Relaxed structures from a DFT study of Ta(NtBu)(NEt2)3 adsorbed on Ge(100)-(2×1), with one OH and one H on each dimer, and every OH on the same side of the row

They can include metastable forms and reference structures, such as a clean host or a free molecule. Learned potentials proposed many of the starting structures, and made any amorphous part.

A slab (C16Ge112H87N4O8Ta), relaxed in r2SCAN+rVV10 with the first 64 atoms held:
228
Lattice="15.9997 0 0 0 15.9997 0 0 0 35" pbc="T T F"
H 0.801 2 5.005
H 3.195 2 5
H 4.801 2.001 5.005
H 7.194 2.001 5
H 8.801 2 5.005
H 11.194 2 5
H 12.801 2.001 5.005
H 15.194 2.001 5
H 0.803 6 5.005
H 3.202 6 5.012
H 4.803 6 5.005
H 7.202 6 5.012
H 8.803 6 5.005
H 11.202 6 5.012
H 12.803 6 5.005
H 15.202 6 5.012
H 0.801 9.999 5.005
H 3.195 9.999 5
H 4.801 10 5.005
H 7.194 10 5
H 8.801 9.999 5.005
H 11.194 9.999 5
H 12.801 10 5.005
H 15.194 10 5
H 0.803 14 5.005
H 3.202 13.999 5.012
H 4.803 14 5.005
H 7.202 13.999 5.012
H 8.803 14 5.005
H 11.202 13.999 5.012
H 12.803 14 5.005
H 15.202 13.999 5.012
Ge 2 2 5.94
Ge 6 2 5.94
Ge 10 2 5.94
Ge 14 2 5.94
Ge 2 6 5.94
Ge 6 6 5.94
Ge 10 6 5.94
Ge 14 6 5.94
Ge 2 10 5.94
Ge 6 10 5.94
Ge 10 10 5.94
Ge 14 10 5.94
Ge 2 14 5.94
Ge 6 14 5.94
Ge 10 14 5.94
Ge 14 14 5.94
Ge 2 0 7.354
Ge 6 0 7.354
Ge 10 0 7.354
Ge 14 0 7.354
Ge 2 4 7.354
Ge 6 4 7.354
Ge 10 4 7.354
Ge 14 4 7.354
Ge 2 8 7.354
Ge 6 8 7.354
Ge 10 8 7.354
Ge 14 8 7.354
Ge 2 12 7.354
Ge 6 12 7.354
Ge 10 12 7.354
Ge 14 12 7.354
Ge 0 0.034 8.757
Ge 4.001 0.028 8.762
Ge 8 0.028 8.768
Ge 12 0.031 8.763
Ge 4.003 3.965 8.764
Ge 8 3.962 8.768
Ge 11.999 3.965 8.766
Ge 15.998 3.971 8.761
Ge 0.002 8.027 8.758
Ge 3.998 8.032 8.756
Ge 8 8.03 8.762
Ge 12.001 8.027 8.758
Ge 4.006 11.978 8.762
Ge 7.997 11.983 8.768
Ge 12.001 11.979 8.763
Ge 15.996 11.97 8.756
Ge 0.005 6 10.093
Ge 3.994 6.002 10.083
Ge 8.005 5.997 10.091
Ge 12.002 5.999 10.092
Ge 4.027 14.005 10.103
Ge 7.995 14.009 10.12
Ge 12.002 14.009 10.104
Ge 15.994 14.002 10.078
Ge 0.003 9.996 10.241
Ge 3.995 10.001 10.242
Ge 7.994 10.004 10.247
Ge 12.002 9.998 10.239
Ge 4.01 1.992 10.259
Ge 7.999 1.99 10.272
Ge 11.993 1.993 10.264
Ge 15.99 2.001 10.252
Ge 5.995 5.996 11.443
Ge 2.002 13.97 11.422
Ge 2.004 5.989 11.468
Ge 10.005 5.986 11.467
Ge 14.004 5.993 11.458
Ge 6.006 14.026 11.521
Ge 10.004 14.001 11.478
Ge 14.009 14.013 11.468
Ge 1.996 2.005 11.694
Ge 6.002 1.966 11.743
Ge 9.999 1.973 11.738
Ge 13.994 1.99 11.724
Ge 1.998 9.999 11.702
Ge 5.988 10.015 11.699
Ge 10.002 9.999 11.689
Ge 14.004 10.002 11.69
Ge 2.001 15.878 12.933
Ge 1.998 4.095 13.023
Ge 5.982 4.101 12.987
Ge 10.004 4.091 13.026
Ge 14.002 4.102 13.012
Ge 2.002 7.899 13.008
Ge 5.991 7.905 12.98
Ge 10.002 7.905 12.997
Ge 14.006 7.903 12.994
Ge 2.004 12.1 13
Ge 5.987 12.1 13.029
Ge 10.007 12.086 12.998
Ge 14.014 12.101 12.986
Ge 6.028 15.897 13.139
Ge 9.984 15.87 13.064
Ge 13.995 15.896 13.056
Ge 7.976 4.752 14.226
Ge 4.014 7.238 14.246
Ge 7.994 7.259 14.228
Ge 12.011 7.253 14.241
Ge 0.048 15.224 14.23
Ge 4.001 4.725 14.278
Ge 12.008 4.742 14.276
Ge 15.996 4.725 14.283
Ge 0.005 7.238 14.251
Ge 0.005 12.714 14.264
Ge 3.98 12.733 14.288
Ge 8.009 12.659 14.273
Ge 12.019 12.675 14.258
Ge 12.002 15.202 14.305
Ge 3.946 15.252 14.269
Ge 8.041 15.194 14.434
H 4.015 4.211 15.727
H 15.992 4.211 15.732
H 7.916 4.266 15.68
H 12.043 4.255 15.734
H 8.029 11.984 15.654
H 12.077 12.052 15.661
H 0.005 12.198 15.712
H 3.922 12.189 15.723
O 0.13 7.927 15.91
O 4.194 7.929 15.902
O 8.102 7.907 15.906
O 12.158 7.936 15.903
O 0.356 15.91 15.875
O 3.796 15.954 15.918
O 12.137 15.888 15.962
H 10.177 1.552 16.123
O 8.2 15.735 16.082
H 2.861 0.015 16.161
H 9.903 3.285 16.316
H 7.224 8 16.296
H 11.302 7.97 16.343
H 15.266 7.959 16.338
H 3.35 7.954 16.367
H 7.976 1.924 16.465
H 9.508 13.728 16.513
H 11.407 15.626 16.55
H 15.588 15.827 16.452
H 7.042 13.752 16.673
C 9.915 2.327 16.848
H 5.375 14.243 16.909
H 11.193 13.534 16.951
H 5.837 11.751 17.128
H 5.995 2.982 17.187
N 8.534 2.031 17.313
H 9.825 11.463 17.319
C 10.18 13.593 17.365
C 6.26 13.842 17.424
H 11.931 2.49 17.523
H 8.205 4.087 17.672
C 10.94 2.373 17.962
C 5.947 12.449 17.961
C 7.942 3.119 18.117
C 9.864 12.271 18.054
C 6.439 2.952 18.186
N 10.067 14.779 18.218
Ta 8.377 15.885 18.174
N 6.725 14.797 18.437
H 12.779 15.359 18.396
H 10.937 1.451 18.546
H 5.02 12.421 18.536
H 12.657 13.603 18.545
H 6.178 1.997 18.649
H 10.766 3.208 18.642
H 6.753 12.082 18.601
H 8.897 12.328 18.556
H 3.897 14.611 18.608
H 4.445 0.276 18.732
H 5.989 3.749 18.779
H 10.62 12.007 18.795
C 12.437 14.549 19.044
H 8.386 3.073 19.11
C 4.42 15.317 19.255
C 10.959 14.703 19.384
C 5.833 14.852 19.594
N 8.47 0.555 19.843
H 10.651 13.877 20.041
H 13.022 14.574 19.966
H 10.815 15.616 19.956
H 5.782 13.868 20.081
H 3.835 15.432 20.17
H 6.279 15.534 20.311
H 9.752 2.805 20.78
H 7.232 2.775 20.912
C 8.531 1.046 21.193
H 10.689 1.361 21.176
H 6.375 1.311 21.403
C 9.779 1.915 21.411
C 7.292 1.886 21.541
H 9.484 15.241 21.937
H 7.721 15.204 22.016
C 8.597 15.84 22.146
H 9.839 2.242 22.452
H 7.338 2.213 22.582
H 8.637 0.172 23.187
